At the r²SCAN on HSE06 geometries level, the Sc-vacancy pair (Sc_Al–V_Al) in AlN (charge -2, spin 1/2, about C1 symmetry, nucleus: N with 4 Al at 1.88 to 1.90 Å, 2.89 Å from the atom with the most spin) shows a ¹⁴N nuclear quadrupole coupling constant of 0.05 MHz and a N↑ − N↓ in the atom's Voronoi cell of 0.034 electrons.